Simulation summary

When Hf3Os2CuBe (space group No. 107) is calculated with r²SCAN, the E_form is -0.38 eV per atom.
When LaRh4In4 (space group No. 129) is calculated with r²SCAN, the theoretical bandgap energy is 0.00 eV.
When CsMo2I2Br5 (space group I41/amd) is calculated with r2SCAN+U+rVV10, the largest altermagnetic band splitting is 0.25 eV, the average altermagnetic (AM) splitting of opposite-spin bands is 0.062 eV and the E(lowest non-altermagnetic order) − E(lowest altermagnetic order) is 4.4 meV per magnetic atom.
We ran r2SCAN+U+rVV10 on FeNbI6 (space group No. 5) and found that its E_form is -0.50 eV per atom.